Calculated properties

Task: estimate the HISS result for the (100) face of orthorhombic KP in P212121, No. 19 (15.0 Å film) (remark: doubtful: the gap is so narrow that the bands may be crossed or inverted).
Answer: calculated Eg (direct) 0.034 eV

Task: estimate the HSE06+D3 result for triclinic ScPS4 in P-1, No. 2.
Answer: calculated Eg (direct) 3.040 eV and hole eff. mass (directional harmonic avg.) 1.308 m_e

Task: estimate the hybrid DFT (HSE06) result for trigonal PbSn2Se2Te in P3m1, No. 156.
Answer: calculated Eg (direct) 0.441 eV

Q: What does r2SCAN+rVV10 give for an ultrathin sheet of monoclinic TaMoSe3Te in Cm, No. 8 (1 layer)?
A: The calculated Eg (direct) is 0.264 eV.

Task: estimate the hybrid DFT (HSE06) result for a film with its surfaces parallel to the (110) planes of Cs2NaScH6 (about 9 Å thick).
Answer: calculated Eg (direct) 4.009 eV

Task: estimate the BEEF-vdW result for the (110) face of tetragonal BaPdTe in I41md, No. 109 (11.4 Å film).
Answer: calculated Eg (direct) 0.472 eV

Q: What does hybrid DFT (HSE06) give for rhombohedral ZnInAsTe in R3m, No. 160?
A: The calculated Eg (direct) is 0.906 eV.

Task: estimate the HISS result for the (001) face of monoclinic Ca2BiF in P21/c, No. 14 (13.8 Å film).
Answer: calculated Eg (direct) 1.744 eV

Task: estimate the DFT (PBEsol) result for the (010) face of triclinic SrPS4 in P-1, No. 2 (12.7 Å film).
Answer: calculated Eg (direct) 2.243 eV

Q: What does rMGGAC give for an ultrathin sheet of trigonal Mg2Al2S2Se3 in P-3m1, No. 164 (1 layer)?
A: The calculated Eg (direct) is 3.106 eV.

Q: What does DFT (PBEsol) give for the (010) face of monoclinic K2PbSn2Se4 in C2/m, No. 12 (4.2 Å film)?
A: The calculated Eg (direct) is 1.196 eV.

Task: estimate the hybrid DFT (HSE06) result for the (010) face of orthorhombic Mg2SiO4 in Fddd, No. 70 (4.7 Å film).
Answer: calculated Eg (direct) 5.233 eV
Measurements on bulk Mg2SiO4 (forsterite, Pnma) find a band gap of 8.4 eV (single crystal).

Task: estimate the DFT (PBEsol) result for rhombohedral ordered Mg0.2Zn0.8S0.6Te0.4 in R3m, No. 160.
Answer: calculated Eg (direct) 0.226 eV

Task: estimate the hybrid DFT (HSE06) result for the (001) face of orthorhombic KInS in Cmcm, No. 63 (15.0 Å film).
Answer: calculated Eg (direct) 1.174 eV

Q: What does DFT (PBEsol) give for the (100) face of tetragonal Li2O in P42/mnm, No. 136 (10.7 Å film)?
A: The calculated Eg (direct) is 2.197 eV.

Q: What does r2SCAN+rVV10 give for an ultrathin sheet of trigonal TiSnPtSe6 in P312, No. 149 (4 layers)?
A: The calculated Eg (direct) is 0.697 eV.

Task: estimate the EV93 result for the (010) face of monoclinic Sr6SeTe5 in C2/m, No. 12 (20.8 Å film).
Answer: calculated Eg (direct) 1.835 eV

Q: What does DFT (PBEsol) give for the (100) surface of Rb2CuAuCl6 in I4/mmm (14.0 Å film)?
A: The calculated Eg (direct) is 0.690 eV.

Q: What does DFT (PBEsol) give for the (10-11) face of rhombohedral LaYO3 in R-3, No. 148 (9.8 Å film)?
A: The calculated Eg (direct) is 3.128 eV.

Task: estimate the hybrid DFT (HSE06) result for the (010) face of monoclinic Sc2Te3 in C2/m, No. 12 (12.2 Å film).
Answer: calculated Eg (direct) 1.334 eV

Task: estimate the hybrid DFT (HSE06) result for MgCd4S3Te2 in I-4m2.
Answer: calculated Eg (direct) 1.744 eV

Task: estimate the HISS result for the (001) face of monoclinic KTiPSe5 in C2/m, No. 12 (13.1 Å film).
Answer: calculated Eg (direct) 2.343 eV

Task: estimate the r2SCAN+D3(BJ)-ATM result for the (11-20) face of rhombohedral ZnGa4As4S in R3m, No. 160 (4.0 Å film).
Answer: calculated Eg (direct) 2.183 eV

Task: estimate the HSE03 result for the (010) face of monoclinic Cs2SrPb2Se4 in C2/m, No. 12 (8.6 Å film).
Answer: calculated Eg (direct) 2.350 eV

Q: What does vdW-DF2 give for the (11-20) face of trigonal In3AlN3P in P3m1, No. 156 (8.9 Å film)?
A: The calculated Eg (direct) is 0.297 eV.

Q: What does DFT (r2SCAN) give for the (11-20) surface of Rb2KAt3 in P-3m1 (7.8 Å film)?
A: The calculated Eg (direct) is 3.290 eV.

Q: What does r2SCAN+rVV10 give for the (11-20) surface of BeZnTe2 in P3m1 (6.2 Å film)?
A: The calculated Eg (direct) is 2.600 eV.

Task: estimate the hybrid DFT (HSE06) result for the (100) face of tetragonal Cd2HgS2Te in I-4m2, No. 119 (8.6 Å film).
Answer: calculated Eg (direct) 1.604 eV

Task: estimate the hybrid DFT (HSE06) result for the (11-20) face of hexagonal KCuTe in P63/mmc, No. 194 (4.4 Å film).
Answer: calculated Eg (direct) 2.792 eV

Q: What does HISS give for the (001) face of tetragonal Rh2MoO6 in P42/mnm, No. 136 (9.0 Å film) (remark: doubtful)?
A: The calculated Eg (direct) is 1.167 eV.

Task: estimate the hybrid DFT (HSE06) result for the (010) surface of MgY2Te4 in C2/m (10.6 Å film).
Answer: calculated Eg (direct) 2.115 eV

Q: What does r2SCAN+D3(BJ) give for tetragonal CsAgCl2 in P4/nmm, No. 129?
A: The calculated Eg (direct) is 3.039 eV.